{"compound": "Na2ZnSnO4", "space_group": "No. 12", "system": "(010) surface, 7.9 Å thick film", "method": "DFT-PBEsol", "E_vac − E_VBM [eV]": 4.47}